Computed values

- VCoGe (P6₃/mmc, hexagonal): PET-OMAD-S (machine-learned potential) lowest zone-centre optic mode frequency (negative when imaginary) 114.5 cm-1
- Na₄ZnAs₂ (R3̄m, rhombohedral): WC calculated minimum direct band gap 0.676 eV
- Sn₂SSeTe₂ (C2, monoclinic): r2SCAN meta-GGA (remark: doubtful) average electron effective mass 0.14 m_e
- GaAl₃N₂P₂ (Pm, monoclinic), uniaxial strain ∥ [001]: +1.5%: TASK calculated energy band gap 1.69 eV